Computed values

Q: What does DFT (r2SCAN) give for In1 O4 Rh1 [P2_1/c, monoclinic]?
A: The lowest optical phonon at the zone centre (negative if imaginary) is 101.4 cm⁻¹.

Task: estimate the PET-OMAD-S (machine-learned potential) result for Al3 V2 [C2/m, monoclinic].
Answer: lowest optical phonon at the zone centre (negative if imaginary) 204.9 cm⁻¹

Q: What does DFT (r2SCAN) give for Ga1 Y1 Zn1 [P6_3mc, hexagonal] (at 8 GPa)?
A: The lowest optical phonon at the zone centre (negative if imaginary) is 129.0 cm⁻¹.

Task: estimate the DFT (r2SCAN) result for Ba2 Cu1 Ir1 [Amm2, orthorhombic].
Answer: lowest optical phonon at the zone centre (negative if imaginary) 40.11 cm⁻¹

Task: estimate the hybrid DFT (HSE06) result for Ga1 Mn1 V1 [I4mm, tetragonal].
Answer: lowest optical phonon at the zone centre (negative if imaginary) 196.2 cm⁻¹

Task: estimate the r²SCAN+D3(BJ)-ATM result for Ba1 F1 Na1 Te1 [P4/nmm, tetragonal].
Answer: lowest optical phonon at the zone centre (negative if imaginary) 63.74 cm⁻¹, mean electronic relative permittivity 4.160, long-wavelength refractive index (mean over directions) 2.040 and birefringence (extraordinary less ordinary index) -0.097

Task: estimate the DFT (PBEsol) result for Al4 Bi1 Ga3 P6 [R3m, rhombohedral].
Answer: lowest optical phonon at the zone centre (negative if imaginary) 24.47 cm⁻¹

Q: What does SevenNet-0+D3(BJ) (machine-learned potential) give for Al1 As3 Ga1 In2 P1 [Cm, monoclinic]?
A: The lowest optical phonon at the zone centre (negative if imaginary) is 71.81 cm⁻¹.

Task: estimate the SevenNet-0+D3(BJ) (machine-learned potential) result for Cs1 Nd1 O2 [R-3m, rhombohedral].
Answer: lowest optical phonon at the zone centre (negative if imaginary) 51.79 cm⁻¹

Q: What does hybrid DFT (HSE06) give for Al3 Nb1 Pt1 Ti1 [Amm2, orthorhombic]?
A: The lowest optical phonon at the zone centre (negative if imaginary) is 118.6 cm⁻¹.

Q: What does PET-OMat-S (machine-learned potential) give for omega-phase Zr?
A: The lowest optical phonon at the zone centre (negative if imaginary) is 84.52 cm⁻¹.

Task: estimate the HSEsol result for Al1 Mg2 Pd2 [Immm, orthorhombic] (+1.5% uniaxial strain along [001]).
Answer: lowest optical phonon at the zone centre (negative if imaginary) 80.41 cm⁻¹

Q: What does PET-OMat-S+D3(BJ) (machine-learned potential) give for S2 Zr1 [P6_3mc, hexagonal] (+3% uniaxial strain along [11-20])?
A: The lowest optical phonon at the zone centre (negative if imaginary) is 28.61 cm⁻¹.

Task: estimate the DFT (r2SCAN) result for BaSe2Te [Cc] (remark: doubtful: it relaxed to a cell whose proportions differ from the given one's by over 8%).
Answer: lowest optical phonon at the zone centre (negative if imaginary) 25.69 cm⁻¹

Q: What does DFT (r2SCAN) give for MnRh2Al3 [P4/mmm] (-1.5% biaxial strain in the (001) plane)?
A: The lowest optical phonon at the zone centre (negative if imaginary) is 120.6 cm⁻¹.

Q: What does DFT (PBEsol) give for Ag1 Ir1 Nb1 Pt1 [Pmmm, orthorhombic]?
A: The lowest optical phonon at the zone centre (negative if imaginary) is 99.47 cm⁻¹.

Q: What does DFT (PBEsol) give for Ga1 Mg2 Si1 [Amm2, orthorhombic] (-2.25% uniaxial strain along [100], other dimensions held)?
A: The lowest optical phonon at the zone centre (negative if imaginary) is 121.5 cm⁻¹.

Q: What does hybrid DFT (HSE06) give for Ga1 In1 P1 Sb1 [Pmm2, orthorhombic] (+3% uniaxial strain along [100])?
A: The lowest optical phonon at the zone centre (negative if imaginary) is 38.11 cm⁻¹.

Task: estimate the HSE03 result for Si5CGe4 [I-4m2].
Answer: lowest optical phonon at the zone centre (negative if imaginary) 82.91 cm⁻¹

Task: estimate the DFT (r2SCAN) result for Ga1 Gd1 O3 [R-3c, rhombohedral].
Answer: lowest optical phonon at the zone centre (negative if imaginary) -36.48 cm⁻¹

Q: What does PET-OMat-S (machine-learned potential) give for Sc2CdGa3 [P3m1]?
A: The lowest optical phonon at the zone centre (negative if imaginary) is 88.19 cm⁻¹.

Q: What does PET-OMat-S (machine-learned potential) give for Nb4 Sc1 Ta3 [P4/mmm, tetragonal]?
A: The lowest optical phonon at the zone centre (negative if imaginary) is 73.37 cm⁻¹.

Q: What does DFT (PBEsol) give for Ag1 Cu2 Pt1 [Ama2, orthorhombic]?
A: The lowest optical phonon at the zone centre (negative if imaginary) is 48.87 cm⁻¹, the electron-phonon coupling constant λ is 0.132 and the electrons' mean free path at 300 K is 27.65 nm.

Task: estimate the DFT (LDA) result for Cu3 In1 [Pm-3m, cubic] (on the lattice of Ag3In).
Answer: lowest optical phonon at the zone centre (negative if imaginary) -47.18 cm⁻¹

Task: estimate the DFT (PBEsol) result for CdPtSn2O6 [Cmmm] (at 1.5 GPa).
Answer: lowest optical phonon at the zone centre (negative if imaginary) 63.14 cm⁻¹

Task: estimate the HISS result for HfAlC2 [P4/mmm] (+1.2% uniaxial strain along [001]).
Answer: lowest optical phonon at the zone centre (negative if imaginary) 190.8 cm⁻¹

Q: What does DFT (r2SCAN) give for KNa2BiBr6 [R3] (-0.8% biaxial strain in the (0001) plane)?
A: The lowest optical phonon at the zone centre (negative if imaginary) is 42.36 cm⁻¹.

Task: estimate the DFT (PBEsol) result for Pt2 Te1 [P6_3/mmc, hexagonal] (+1.5% uniaxial strain along [1-100]).
Answer: lowest optical phonon at the zone centre (negative if imaginary) 55.92 cm⁻¹

Task: estimate the r²SCAN+D3(BJ)-ATM result for LaSe2 [Immm].
Answer: lowest optical phonon at the zone centre (negative if imaginary) 26.77 cm⁻¹, mean electronic relative permittivity 6.644 and long-wavelength refractive index (mean over directions) 2.578

Q: What does DFT (r2SCAN) give for Ag5 Sn1 [P-62m, hexagonal] (-1% biaxial strain in the (0001) plane)?
A: The lowest optical phonon at the zone centre (negative if imaginary) is 59.13 cm⁻¹.

Task: estimate the DFT (r2SCAN) result for Ag2 Hg2 La1 Mg1 [P-3m1, trigonal].
Answer: lowest optical phonon at the zone centre (negative if imaginary) 28.14 cm⁻¹

Q: What does DFT (r2SCAN) give for Br2 Fr1 K1 [R-3m, rhombohedral]?
A: The lowest optical phonon at the zone centre (negative if imaginary) is 51.93 cm⁻¹.